Calculated properties

Crystal  Symmetry  Theory  Net magnetic moment [μB per atom]
Fe7Co4Ni3  P4/mmm  r2SCAN  2.18